{"formula": "4H-SiC", "case": "nitrogen–sulfur defect pair (Nᵢ–S_{C}), at the h site of C, total magnetic moment 0 μ_B for q = +1 and 1 μ_B for q = 0, metastable configuration for q = 0", "xc": "DD-r2SCAN", "remark": "one charge is never the lowest (negative U); such barriers missed their lab check, and real ones can be far lower", "classical capture barrier from the configuration-coordinate curves (hole capture at charge 0) [eV]": 2.30}
{"formula": "monoclinic Ga₂O₃", "case": "rhenium substitutional on gallium (Re_{Ga}), Ga site, CN = 6 (O), d_avg = 2.00 Å, M = 2 μB (q = +2), 3 μB (q = +1)", "xc": "HISS", "remark": "the carrier changes its orbital on the way; the host also self-traps holes; from an extrapolated curve; such barriers missed their lab check, and real ones can be far lower", "classical capture barrier from the configuration-coordinate curves (hole capture at charge +1) [eV]": 0.28}
{"formula": "HfZrO₄", "sg": "Pc", "case": "silver substitutional on hafnium (Ag_{Hf}), total magnetic moment 1 μB for q = 0 and 0 μB for q = -1", "xc": "hybrid DFT (HSE06)", "remark": "the host also self-traps holes; such barriers missed their lab check, and real ones can be far lower", "classical capture barrier from the configuration-coordinate curves (hole capture at charge -1) [eV]": 0.02, "Marcus capture barrier (hole capture at charge -1) [eV]": 0.00}
{"formula": "zinc-blende GaAs", "sg": "F-43m", "case": "Sn on Ga's site next to a vacancy of As, net spin 1 μB at charge +1 and 0 μB at charge 0, in a metastable form at charge +1", "xc": "DD-r2SCAN", "remark": "one charge is never the lowest (negative U); one vibration describes it poorly; such barriers missed their lab check, and real ones can be far lower", "classical capture barrier from the configuration-coordinate curves (electron capture at charge +1) [eV]": 0.27, "Marcus capture barrier (electron capture at charge +1) [eV]": 0.04, "Marcus capture barrier (hole capture at charge 0) [eV]": 0.00}
{"formula": "diamond cubic Si", "sg": "Fd-3m", "case": "Au on Si's site next to interstitial C, net spin 0 μB at charge -1 and 1 μB at charge -2", "xc": "hybrid DFT (HSE06)", "remark": "the same atoms are lower as another defect; the spin is unsure; may be a broken-symmetry spin state; such barriers missed their lab check, and real ones can be far lower", "classical capture barrier from the configuration-coordinate curves (electron capture at charge -1) [eV]": 0.00, "Marcus capture barrier (electron capture at charge -1) [eV]": 0.00, "Marcus capture barrier (hole capture at charge -2) [eV]": 2.29}
{"formula": "InGaZnO4", "sg": "P2/m", "case": "Sn on Ga's site next to a vacancy of Ga, with its cations ordered, net spin 1 μB at charge -1 and 0 μB at charge -2", "xc": "hybrid DFT (HSE06)", "remark": "one charge is never the lowest (negative U); the carrier changes its orbital on the way; from an extrapolated curve; such barriers missed their lab check, and real ones can be far lower", "classical capture barrier from the configuration-coordinate curves (hole capture at charge -2) [eV]": 0.09}
{"formula": "MgO", "sg": "Fm-3m", "case": "C on O's site, net spin 2 μB at charge 0 and 1 μB at charge -1", "xc": "hybrid DFT (HSE06)", "remark": "the carrier changes its orbital on the way; from an extrapolated curve; such barriers missed their lab check, and real ones can be far lower", "classical capture barrier from the configuration-coordinate curves (electron capture at charge 0) [eV]": 0.53, "classical capture barrier from the configuration-coordinate curves (hole capture at charge -1) [eV]": 1.41}
{"formula": "monoclinic HfO2", "sg": "P21/c", "case": "N on O's site next to Ta on Hf's site, on the O site with 4 Hf neighbours at a mean 2.20 Å, net spin 1 μB at charge -1 and 2 μB at charge -2", "xc": "DFT (r2SCAN)", "remark": "the pair isn't bound at some charges; one charge would lose its carrier to a band; such barriers missed their lab check, and real ones can be far lower", "classical capture barrier from the configuration-coordinate curves (electron capture at charge -1) [eV]": 0.20}
{"formula": "α-quartz SiO₂", "case": "hydrogen–sulfur defect pair (Hᵢ–S_{O}), net magnetization 1 μB (q = 0), 0 μB (q = -1), metastable geometry for q = 0", "xc": "hybrid DFT (HSE06)", "remark": "one charge is never the lowest (negative U); from an extrapolated curve; such barriers missed their lab check, and real ones can be far lower", "classical capture barrier from the configuration-coordinate curves (hole capture at charge -1) [eV]": 2.36}
{"formula": "alpha-Al2O3", "sg": "R-3c", "case": "C on Al's site, net spin 1 μB at charge 0 and 0 μB at charge -1", "xc": "HISS", "remark": "it has rearranged away from the named sites; such barriers missed their lab check, and real ones can be far lower", "classical capture barrier from the configuration-coordinate curves (electron capture at charge 0) [eV]": 0.12, "Marcus capture barrier (electron capture at charge 0) [eV]": 0.05, "classical capture barrier from the configuration-coordinate curves (hole capture at charge -1) [eV]": 1.24, "Marcus capture barrier (hole capture at charge -1) [eV]": 0.73}
{"formula": "monoclinic ZrO₂", "sg": "P2₁/c", "case": "strontium substitutional on zirconium (Sr_{Zr}), net magnetization 0 μB (q = 0), 1 μB (q = -1), metastable geometry for q = -1", "xc": "HISS", "remark": "one charge is never the lowest (negative U); the carrier changes its orbital on the way; one vibration describes it poorly; from an extrapolated curve; such barriers missed their lab check, and real ones can be far lower", "classical capture barrier from the configuration-coordinate curves (electron capture at charge 0) [eV]": 0.09, "Marcus capture barrier (electron capture at charge 0) [eV]": 0.00}
{"formula": "rutile TiO₂", "case": "magnesium substitutional on titanium (Mg_{Ti}), net magnetization 0 μB (q = 0), 1 μB (q = -1), metastable geometry for q = -1", "xc": "HISS", "remark": "the same atoms are lower as another defect; one charge is never the lowest (negative U); depends on the cell's size; the host also self-traps holes; such barriers missed their lab check, and real ones can be far lower", "classical capture barrier from the configuration-coordinate curves (hole capture at charge -1) [eV]": 1.11, "Marcus capture barrier (hole capture at charge -1) [eV]": 1.03}
{"formula": "diamond-cubic Ge", "sg": "Fd-3m", "case": "Si on Ge's site next to interstitial H, net spin 0 μB at charge +1 and 1 μB at charge 0", "xc": "HISS", "remark": "one charge is never the lowest (negative U); from an extrapolated curve; such barriers missed their lab check, and real ones can be far lower", "classical capture barrier from the configuration-coordinate curves (electron capture at charge +1) [eV]": 0.10, "classical capture barrier from the configuration-coordinate curves (hole capture at charge 0) [eV]": 1.52}
{"formula": "zinc blende GaP", "case": "iridium substitutional on gallium (Ir_{Ga}), total magnetic moment 0 μB for q = +2 and 1 μB for q = +1", "xc": "HISS", "remark": "such barriers missed their lab check, and real ones can be far lower", "classical capture barrier from the configuration-coordinate curves (hole capture at charge +1) [eV]": 0.00, "Marcus capture barrier (hole capture at charge +1) [eV]": 0.00}
{"formula": "cubic Y₂O₃", "case": "nitrogen substitutional on oxygen (N_{O}), net magnetization 1 μB (q = +4), 2 μB (q = +3), metastable geometry for q = +3", "xc": "hybrid DFT (HSE06)", "remark": "it has rearranged away from the named sites; one charge is never the lowest (negative U); a lower electronic state was found; the host also self-traps holes; such barriers missed their lab check, and real ones can be far lower", "classical capture barrier from the configuration-coordinate curves (hole capture at charge +3) [eV]": 0.91, "Marcus capture barrier (hole capture at charge +3) [eV]": 0.78}
{"formula": "wurtzite GaN", "case": "vacancy–iron defect pair (V_{N}–Fe_{Ga}), net magnetization 5 μB (q = +3), 4 μB (q = +2), metastable geometry for q = +2", "xc": "DD-r2SCAN", "remark": "such barriers missed their lab check, and real ones can be far lower", "classical capture barrier from the configuration-coordinate curves (hole capture at charge +2) [eV]": 0.05, "Marcus capture barrier (hole capture at charge +2) [eV]": 0.06}
{"formula": "sinoite (Si₂N₂O)", "case": "copper substitutional on silicon (Cu_{Si}), total magnetic moment 3 μB for q = 0 and 2 μB for q = -1", "xc": "DFT (r2SCAN)", "remark": "from an extrapolated curve; such barriers missed their lab check, and real ones can be far lower", "classical capture barrier from the configuration-coordinate curves (hole capture at charge -1) [eV]": 0.08}
{"formula": "ZrSiO4", "sg": "I41/amd", "case": "Al on Si's site, net spin 1 μB at charge 0 and 0 μB at charge -1", "xc": "DFT (r2SCAN)", "remark": "the same atoms are lower as another defect; from an extrapolated curve; such barriers missed their lab check, and real ones can be far lower", "classical capture barrier from the configuration-coordinate curves (hole capture at charge -1) [eV]": 0.04, "Marcus capture barrier (hole capture at charge -1) [eV]": 0.05}
{"formula": "beta-Si3N4", "sg": "P63/m", "case": "B on Si's site next to C on Si's site, net spin 1 μB at charge -2 and 0 μB at charge -3", "xc": "DD-r2SCAN", "remark": "the pair isn't bound at some charges; one vibration describes it poorly; such barriers missed their lab check, and real ones can be far lower", "classical capture barrier from the configuration-coordinate curves (electron capture at charge -2) [eV]": 0.21, "Marcus capture barrier (electron capture at charge -2) [eV]": 0.07, "Marcus capture barrier (hole capture at charge -3) [eV]": 0.89}
{"formula": "wurtzite ZnO", "sg": "P63mc", "case": "P on O's site, net spin 1 μB at charge +4 and 0 μB at charge +3", "xc": "HISS", "remark": "it has rearranged away from the named sites; one charge is never the lowest (negative U); the same atoms are lower as another defect; an unsure charge correction; one vibration describes it poorly; from an extrapolated curve; such barriers missed their lab check, and real ones can be far lower", "classical capture barrier from the configuration-coordinate curves (electron capture at charge +4) [eV]": 0.36}
{"formula": "2H-AlN", "case": "vacancy–silicon defect pair (V_{Al}–Si_{Al}), total magnetic moment 3 μB for q = +1 and 2 μB for q = 0", "xc": "HISS", "remark": "the spin is unsure; from an extrapolated curve; such barriers missed their lab check, and real ones can be far lower", "classical capture barrier from the configuration-coordinate curves (hole capture at charge 0) [eV]": 0.38}
{"formula": "rutile SnO₂", "case": "nickel substitutional on tin (Ni_{Sn}), total magnetic moment 1 μB for q = +1 and 0 μB for q = 0", "xc": "hybrid DFT (HSE06)", "remark": "such barriers missed their lab check, and real ones can be far lower", "classical capture barrier from the configuration-coordinate curves (electron capture at charge +1) [eV]": 0.47, "classical capture barrier from the configuration-coordinate curves (hole capture at charge 0) [eV]": 0.10}
{"formula": "bixbyite In₂O₃", "sg": "Ia3̄", "case": "selenium substitutional on oxygen (Se_{O}), net magnetization 1 μB (q = +3), 0 μB (q = +2), metastable geometry for q = +2", "xc": "hybrid DFT (HSE06)", "remark": "it has rearranged away from the named sites; one charge is never the lowest (negative U); the host also self-traps holes; such barriers missed their lab check, and real ones can be far lower", "classical capture barrier from the configuration-coordinate curves (hole capture at charge +2) [eV]": 0.00, "Marcus capture barrier (hole capture at charge +2) [eV]": 0.00}
{"formula": "alpha-BeO", "case": "boron substitutional on beryllium (B_{Be}), total magnetic moment 0 μB for q = +1 and 1 μB for q = 0", "xc": "DFT (r2SCAN)", "remark": "one charge is never the lowest (negative U); one vibration describes it poorly; from an extrapolated curve; such barriers missed their lab check, and real ones can be far lower", "classical capture barrier from the configuration-coordinate curves (electron capture at charge +1) [eV]": 0.51, "Marcus capture barrier (electron capture at charge +1) [eV]": 0.35, "Marcus capture barrier (hole capture at charge 0) [eV]": 0.89}